We ran HISS on CsInSe (Cmcm) and found that its calculated band gap is 0.3 eV.

When LiAg₂In₃O₆ (C2/m) is calculated with DSH, the calculated band gap is 2.9 eV.

We ran rMS-RPBEl on Sc₂Te (I4/mmm) and found that its calculated band gap is 0.0 eV.

We ran DFT-r2SCAN on CaMgPd₂O₆ (Amm2) and found that its calculated band gap is 1.3 eV.

We ran DFT (LDA) on Cd₃Zn₂Se₂Te₃ (R3m) (+1.5% biaxial strain in the (0001) plane) and found that its calculated band gap is 0.2 eV.

When ScInZnSe₃ (Cmcm) (+2% biaxial strain in the (010) plane) is calculated with DFT-HSE06, the calculated band gap is 1.9 eV.

When Zn₂GaPN₄ (I-4) (+3% biaxial strain in the (001) plane) is calculated with DFT (LDA), the calculated band gap is 2.5 eV.

When VW (Fd-3m) (+1.5% biaxial strain in the (111) plane) is calculated with PBEsol+DMFT, the calculated band gap is 0.0 eV.

When NaMoGa2F6 (Fm-3m) is calculated with optB86b-vdW, the calculated band gap is 0.4 eV.

We ran WC on HgHfO₃ (R-3c) and found that its calculated band gap is 1.4 eV.

When B₃P₂Sb (Imm2) is calculated with DFT-HSE06, the calculated band gap is 1.2 eV.

We ran SCAN on AgAl₇ (P-1) and found that its calculated band gap is 0.0 eV.

When CsC8 (P6/mmm) is calculated with optB86b-vdW, the calculated band gap is 0.0 eV. Measurements on CsC8 (phase not stated) find a band gap of 0 eV (a metal, no gap).

We ran HISS on chalcopyrite AgInS2 (I-42d) and found that its calculated band gap is 2.1 eV. Measurements on it find a band gap of 1.9 eV (chalcopyrite, 298 K, low-temperature form).

When lanthanum yttrium oxide (C2/m) is calculated with DFT-HSE06, the calculated band gap is 5.5 eV.

We ran TASK on LiAt (F-43m) and found that its calculated band gap is 5.9 eV.